Crystal & Symmetry & Case & Theory & Remark & Result \\
\hline
wolframite-type GaO4Ta & - & W at the Ta position & r2SCAN with HSE06 band edges & - & zero-phonon line for hole capture in charge state 0 3.97 eV; structural relaxation energy after a defect of charge 0 captures a hole 0.93 eV; mean energy of the phonons coupled to hole capture by a centre of charge 0 83 meV; Huang–Rhys factor S (lower bound, hole capture, q = 0) 11.1; classical energy barrier for hole capture by multiphonon emission at charge 0 2.50 eV; PL band maximum ħω_max for radiative capture of a VBM hole in charge state 0 3.04 eV \\
AlSb & F-43m & Ti on Al's site & DD-RSH-CAM & - & ZPL position for electron capture by a center of charge 0 0.92 eV; relaxation energy for electron capture in charge state 0 0.10 eV; average phonon energy for electron capture in charge state 0 35 meV; luminescence band maximum for radiative capture of an electron by the defect with charge 0 0.82 eV; emission linewidth at 300 K for electron capture by the 0 charge state 0.18 eV \\
tetragonal Ba3O5Si & I4/mcm, No. 140 & interstitial Ba & r2SCAN with HSE06 band edges & further charges may be stable & zero-phonon line for hole capture in charge state 0 4.02 eV; structural relaxation energy after a defect of charge 0 captures a hole 0.81 eV; mean energy of the phonons coupled to hole capture by a centre of charge 0 35 meV; classical energy barrier for hole capture by multiphonon emission at charge 0 3.18 eV; PL band maximum ħω_max for radiative capture of a VBM hole in charge state 0 3.21 eV; PL band width W(300 K) for hole capture by the 0 state 0.52 eV \\
BaAl(BO3)F2 & P-62c & La on Ba's site & r2SCAN with HSE06 band edges & further charges may be stable & zero-phonon line for hole capture in charge state -1 7.07 eV; structural relaxation energy after a defect of charge -1 captures a hole 1.70 eV; mean energy of the phonons coupled to hole capture by a centre of charge -1 83 meV; classical energy barrier for hole capture by multiphonon emission at charge -1 4.26 eV; PL band maximum ħω_max for radiative capture of a VBM hole in charge state -1 5.38 eV; PL band width W(300 K) for hole capture by the -1 state 0.92 eV \\